When Nb6Mo6Pb2SiGe (No. 146) is calculated with PBEsol, the C33 is 325.6 GPa, the C44 is 113.1 GPa, the maximum phonon frequency at Γ (simulation cell) is 283.8 1/cm, the formation energy referenced to the R3 phases of Nb3Mo3PbGe and Nb3Mo3PbSi is -0.746 meV atom⁻¹, the ν_H is 0.293 and the longitudinal wave speed c_L in a polycrystal is 5.787 km s⁻¹.
We ran PET-OMAD-S (machine-learned potential) on S substituting for N (site 2 of 3) in Ca2MoN3 (P-1) (1 in 18) and found that its substitutional energy is 0.23 eV.
We ran optB86b-vdW on an α-FeSi2(1 1 0) slab (7.6 Å film) and found that its density of states within about 0.2 eV of the Fermi energy is 0.644 states/eV per atom.
We ran HSE06 on a Ga5PAs3Sb(0 1 0) slab (No. 44) (6.1 Å film) and found that its computed min. direct gap is 1.070 eV.
When Cu2HgSiS2Te2 (No. 42) is calculated with r2SCAN50, the computed E_gap is 3.09 eV.
When a neutral missing Co atom (VCo) in Heusler Co2MnGa (No. 225) (32-atom cell) is calculated with PBEsol, the average outward displacement of the defect's nearest neighbors is -0.092 angstrom and the largest displacement of a host atom is 0.120 angstrom.
When neutral B in an interstitial position (B(i)) in Ca2Pt3AuGe4 (No. 115) (30-atom cell) is calculated with optB88-vdW, the density of states within about 0.4 eV of the Fermi energy is 0.422 states/eV per atom.
We ran HISS+SOC on an In4GaP4As(1 0 0) slab (No. 119) (8.2 Å film) and found that its conduction band minimum below the vacuum level is 3.80 eV.
When a Nb3CN2(0 0 1) slab (No. 71) (9.4 Å film) is calculated with r2SCAN, the surface energy γ is 1.97 J/m2.
When Rh12CoNi3 (No. 123) is calculated with SevenNet-l3i5 (machine-learned potential), the E_f is 0.05 eV atom⁻¹.
When a TaAs(10-10) slab (No. 194) (17.3 Å film) is calculated with PBEsol, the surface energy γ is 1.77 J/m2.
When a Cu3SbTe4(0 1 0) slab (No. 31) (14.6 Å film) is calculated with HSE06, the density of states within about 0.2 eV of the Fermi energy is 0.422 states/eV per atom.
When Hf replacing Ta (HfTa) in TaWGe (No. 157) (1 in 9) is calculated with rev-vdW-DF2, the density of states within about 0.4 eV of the Fermi energy is 0.468 states/eV per atom.
When a (110) thin film of RhCu4Al5 (about 9 Å thick ({310} on the underlying cubic axes)) is calculated with HSE06, the work function φ is 4.20 eV.
When a Ta2WCo9(0001) slab (No. 164) (6.2 Å film) is calculated with PBEsol, the net magnetic moment μ is 0.49 μB per atom.
We ran r2SCAN+rVV10 on NbCoCuIn (No. 216) and found that its E_f is -0.02 eV atom⁻¹.
When ScAuGa (P63/mmc) is calculated with r2SCAN+SOC (remark: doubtful: it includes the strain energy of another functional's geometry), the E_f is -0.83 eV atom⁻¹.
When BaPdGa (No. 194) is calculated with LDA, the bulk modulus B is 58 GPa.
We ran HSE06 on FeBiO4 (Cmmm) and found that its largest on-site spin moment is 4.219 Bohr magnetons.
When a neutral missing Sb atom (VSb) in CaMg2AsSb (No. 156) (45-atom cell) is calculated with HSE06, the computed largest E_g near the Fermi energy is 1.652 eV and the computed ε(lowest unoccupied) − ε(highest occupied) is 0.000 eV.
When the (10-10) surface of ReB2-type RuB2 (P63/mmc) (10.0 Å film) is calculated with MGGAC (remark: doubtful), the density of states within about 0.2 eV of the Fermi energy is 0.347 states/eV per atom.
We ran PBEsol on a neutral Zr-on-Mo antisite in C15 ZrMo2 (Fd-3m) (24-atom cell, Zr-rich) (remark: doubtful) and found that its formation enthalpy is 0.50 eV.
When Co3PdPtNi3 (No. 69) is calculated with r2SCAN, the volume is 12.0 Å³ per atom.
We ran r2SCAN on a RbNa2NiO2(1 0 0) slab (No. 139) (4.6 Å film) and found that its conduction band minimum below the vacuum level is 1.46 eV.
When a neutral missing Pd atom (VPd) in Ta2PdC (No. 166) (28-atom cell) is calculated with r2SCAN, the average outward displacement of the defect's nearest neighbors is 0.004 angstrom and the largest displacement of a host atom is 0.049 angstrom.
When a neutral missing Cd atom (VCd) (site 1 of 2) in Mg2Cd3S5 (No. 44) (30-atom cell) is calculated with PBEsol+SOC (remark: doubtful: the moment doesn't fit the electron count, so bands are partly filled on this k-mesh), the total magnetic moment per cell is 1.633 Bohr magnetons, the largest on-site spin moment is 0.216 Bohr magnetons and the maximum magnitude of the site-projected orbital moment is 0.003 Bohr magnetons.
When neutral antisite Ge on the Al sublattice (GeAl) (next to 3 Ge and 1 Pt) in Y2PtAl6Ge4 (No. 166) (52-atom cell) is calculated with r2SCAN, the density of states within about 0.4 eV of the Fermi energy is 0.254 states/eV per atom.
We ran r2SCAN on a Cd3HgSe4(1 1 0) slab (No. 31) (11.3 Å film) and found that its ionisation energy is 5.88 eV.
When the (110) surface of Ta2Nb5 (I4/mmm) (9.3 Å film) is calculated with HSE06, the density of states within about 0.2 eV of the Fermi energy is 1.032 states/eV per atom.
When WNiAl (No. 65) is calculated with PBEsol (remark: without LO-TO splitting), the highest-frequency Γ mode without LO–TO splitting is 345 1/cm.
When a neutral missing Ti atom (VTi) (next to 4 Cu and 4 Ru) in Ti3RuCu2 (No. 123) (24-atom cell) is calculated with r2SCAN, the density of states within about 0.4 eV of the Fermi energy is 0.750 states/eV per atom, the spin polarization near the Fermi level is 7.09 % and the largest on-site spin moment is 1.031 Bohr magnetons.
We ran r2SCAN on a neutral missing Al atom (VAl) in CoAl2 (No. 123) (24-atom cell) and found that its average outward displacement of the defect's nearest neighbors is -0.049 angstrom and its largest displacement of a host atom is 0.161 angstrom.